{"formula": "BuNH2 adsorbed on amorphous Si3N4 with 4.3 NH2 and 4.3 NH per nm²", "case": "coverage 0.86 per nm², intact", "xc": "r2SCAN+rVV10", "remark": "not checked against measurements; one small patch, and a learned potential made the glass; the surface is metastable, as it has a lower form; a bond of the surface opens", "energy of adsorption, negative when adsorption is favorable [eV]": -1.02}